calcium iron tin carbide (Ca2Fe2Sn2C) [C2/m] | PET-OMat-S (machine-learned potential) | E_f: -0.23 eV/atom
cubic CaVO3 | DFT-PBEsol (remark: doubtful) | E_f: -2.82 eV/atom